Computed values

| Crystal | Symmetry | Method | Result |
|---|---|---|---|
| MgCuH3 | Ama2 | r2SCAN | electron effective mass along b 0.23 m_e; electron effective mass along c 0.46 m_e; electron effective mass along a 1.2 m_e |
| ZnAu2O4 | I41/a | r2SCAN | ab-plane effective electron mass 2.1 m_e; electron effective mass along c 1.4 m_e |